LiAg₂PO₄ (Pmn2₁, no. 31) / r²SCAN, without spin-orbit coupling, over all directions / electron effective mass m* 0.50 mₑ
LiBiSe2 (P3m1) / HSE06 with spin-orbit coupling where it matters, over all directions / electron effective mass m* 0.41 mₑ
CuGaSiP₂S (P3₁, no. 144) / HSE06 with spin-orbit coupling where it matters, over all directions / electron effective mass m* 0.40 mₑ
In2Si2O7 (C2/m) / r²SCAN, without spin-orbit coupling, over all directions / electron effective mass m* 0.39 mₑ